DFT results

r2SCAN meta-GGA gives silicon incorporated on the phosphorus sublattice (SiP) (site 2 of 2) in monoclinic ordered NbAs0.5P0.5 [#5] (1/9 substitution) a substitution energy of 1.59 eV.
r²SCAN+SOC gives niobium incorporated on the copper sublattice (NbCu) in orthorhombic SrCuO2 (1/8 substitution) (remark: doubtful: it includes the strain energy of another functional's geometry) a substitution energy of -3.80 eV.